DFT results

According to DFT-r2SCAN, SrPd9Ge2 (I41/amd) has a reflectance at 450 nm of 58 %, a reflectance at 550 nm of 58 %, a reflectance at 633 nm of 60 % and a reflectance at 650 nm of 60 %. At the DFT-r2SCAN level, SrPt5Ga3 (Cmcm) shows a reflectance at 450 nm of 52 %, a reflectance at 550 nm of 55 %, a reflectance at 633 nm of 58 % and a reflectance at 650 nm of 57 %. At the r2SCAN+rVV10 level, C6H16GaNO (P21, no. 4) shows a mean Bader charge on nitrogen atoms of -1.19 e, a mean Bader charge on hydrogen atoms of 0.04 e, a mean Bader charge on gallium atoms of 1.51 e, a mean Bader charge on carbon atoms of 0.04 e and a mean Bader charge on oxygen atoms of -1.23 e. According to DFT-r2SCAN, Sc4CoAu3 (P4/mmm) has a reflectance at 450 nm of 34 %, a reflectance at 550 nm of 36 %, a reflectance at 633 nm of 43 % and a reflectance at 650 nm of 44 %. According to DFT-r2SCAN, C30H44N2O4 (P-1, no. 2) has a r2SCAN E_g w/o SOC of 2.25 eV. According to DFT-r2SCAN, FeNiSi (P63/mmc, no. 194) has a net magnetic moment μ of 0.00 μ_B/atom. According to DFT-r2SCAN, Hf2ZrRhAu2Al3 (Amm2, no. 38) has a ρλ product along the least favorable axis of 51.2 ×10⁻¹⁶ Ω m². At the DFT-r2SCAN level, Zr3Pd4Ga4 (Immm, no. 71) shows a Ga 4p orbital occupancy per atom of 2.3 and an occupied Ga 4p band centre relative to E_F of -3.24 eV. According to DFT-r2SCAN, Y2Au8Ga (Immm, no. 71) has an atomic volume of 19.6 Å^3/atom. According to DFT-r2SCAN, Mn2RhPt (P4/mmm, no. 123) has an unscreened free-electron (Drude) plasma energy of 4.13 eV, a smallest principal Drude plasma energy ħω_p of 3.45 eV, an energy of the lowest plasmon mode of 21.80 eV, a total solar absorptance of an opaque surface of 40 %, a daylight transmittance of a 10 nm film of 9 % and a width of the hyperbolic region of 0.00 eV. At the r2SCAN+rVV10 level, C10H15Br2Cl3O (P21, no. 4) shows an energy separation between the two highest valence bands of 0.00 eV. According to DFT-r2SCAN, Sr2Ni2Ag (Immm) has an avg. Bader vol. (Sr) of 19.8 Å³, an avg. Bader vol. (Ni) of 21.9 Å³ and an avg. Bader vol. (Ag) of 27.1 Å³.